Calculated properties

crystal & system & functional & remark & result \\
\hline
TiN(100) (clean surface) & tetrakis(dimethylamido)hafnium adsorbed on a full inhibitor layer of trimethoxy(propyl)silane (bound by Si(nPr)(OMe)3 → SiC5H13O2* + CH3O*; 1.7 per nm²), less one molecule per cell,, 1.78 nm² cell & r2SCAN+rVV10 & its electronic state is in doubt & minimum H(molecule)–Ti(surface) distance 2.24 Å; elevation of the precursor's Hf above the highest non-hydrogen atom of the undisturbed layer 1.0 Å; net Bader charge of the adsorbed molecule -0.03 e \\
OH-terminated amorphous TiO2 (4.1 OH nm⁻²) & bis(ethylcyclopentadienyl)ruthenium adsorbed on a full inhibitor layer of trimethoxy(propyl)silane (bound by Si(nPr)(OMe)3 + H* → SiC5H13O2* + CH4O; 2.0 per nm²), less one molecule per cell,, 1.46 nm² cell & r2SCAN+rVV10 & one patch of a glass that a learned potential made & minimum H(molecule)–Ti(surface) distance 3.11 Å; elevation of the precursor's Ru above the highest non-hydrogen atom of the undisturbed layer 0.4 Å; net Bader charge of the adsorbed molecule 0.01 e \\